alpha-alumina, carbon-yttrium pair (C_Al–Y_Al), charge 0, spin 1/2, about C1 symmetry, nucleus: Al with 6 O at 1.78 to 2.18 Å, 3.16 Å from the atom with the most spin, mean of 2 alike | PBEsol on HSE06 geometries (remark: the sign means little, as η is near 1) | quadrupole coupling eQVzz/h of ²⁷Al: -8.12 MHz
fluorinated m-HfO2(-111) (18.3 F/nm²), one impact of a neutral 25 eV Ar atom, incident at 75° from the normal, on a line that passes 0.66 Å from F 1.8 Å above the top and 1.29 Å from F 1.0 Å above the top, slab at 0 K, depths below the host's highest atom, negative above it | r²SCAN molecular dynamics (remark: one trajectory, not a mean) | kinetic energy of the slab (at 36.7 fs): 0.02 eV | kinetic energy of the slab (at 42.7 fs): 0.04 eV | kinetic energy of the slab (at 60.5 fs): 0.04 eV | kinetic energy of the slab (at 75 fs): 2.07 eV | kinetic energy of the slab (at 102.9 fs): 6.17 eV | kinetic energy of the slab (at 125.6 fs): 3.33 eV
hexagonal pentatitanium trisilicide in P63/mcm, vacancy-mediated migration of calcium, on Ti's site, paired with a vacancy of Ti | r2SCAN meta-GGA | magnetic moment of Ca (in the lowest state): 0.01 μB | relaxation volume (in the lowest state): 7.2 Å³ | shortest Ca-Si distance (in the lowest state): 2.69 Å | shortest Ca-Ti distance (in the lowest state): 3.13 Å
H adsorbed on Ru(10-11), 1.5 H atoms/nm², most stable site | BEEF-vdW on rescaled rev-vdW-DF2 geometries (remark: the same calculation in rev-vdW-DF2 missed its lab check on pure metals) | adsorption energy (H taken from gaseous ½ H2, negative if exothermic): -0.43 eV
c-boron nitride, chromium-for-boron substitution (Cr_B), charge 0, spin 3/2, about C2v symmetry, nucleus: B with 4 N at 1.53 to 1.59 Å, 2.55 Å from the atom with the most spin, mean of 4 alike | HSE06 hybrid DFT | quadrupole coupling eQVzz/h of ¹¹B: 0.36 MHz | field-gradient asymmetry η: 0.57 | net spin on the atom (in its Voronoi cell): 0.010 electrons | net s spin on the atom (in its PAW sphere): 0.002 electrons | net p spin on the atom (in its PAW sphere): 0.005 electrons
N diffusion along the Σ5(210)[001] STGB in fcc Au | r2SCAN meta-GGA (remark: this method missed its lab check) | migration barrier of the interstitial N (along [001]): 0.52 eV
rhombohedral PZT 50/50 in R3m, ruthenium-for-zirconium substitution (Ru_Zr) | HSE06 hybrid DFT | lowest stable charge: -2 e
cristobalite-like GeSe2 in No. 122, Er replacing Ge | HSE06 hybrid DFT (remark: not checked against measurements) | highest stable charge: 1 e | lowest stable charge: -1 e
adsorbed Na monomer on graphene | rev-vdW-DF2 (remark: the same calculation in r2SCAN+rVV10 missed its lab check on barriers) | hopping diffusion barrier in the easiest direction: 0.076 eV
the gas-phase reaction Ru(cyclo[CHCHCHCHN])(EtCp) + Si(NH2)4 → Ru(cyclo[CHCHCHCHN])(NH2) + Si(NH2)3(cyclo[C(CH2CH3)CHCHCHCH]), second reactant: a molecular model of an amino group; surface modeled: silicon nitride | PW6B95-D3(BJ)//ωB97X-D3(BJ) (remark: not checked against measurements) | reaction enthalpy at 298 K: 362.6 kJ/mol
orthorhombic perovskite lead zirconate in Pbam, lithium-for-lead substitution (Li_Pb), on the 4g site with 4 O neighbours at a mean 2.50 Å | DD-RSH-CAM (remark: this method missed its lab check) | highest stable charge: 3 e | lowest stable charge: -1 e
one F atom replacing one O atom in amorphous In-Ga oxide (In:Ga atomic ratio 1:5), at an O site originally bonded to Ga at 1.84 Å, Ga at 1.87 Å, In at 2.09 Å, Fermi level at the conduction band minimum, against ½F2 and ½O2 | DD-PBE0 (remark: a learned potential made the glass; not checked against measurements; one site in one model; includes a lasting rearrangement of the glass) | formation energy (charge +1): -0.39 eV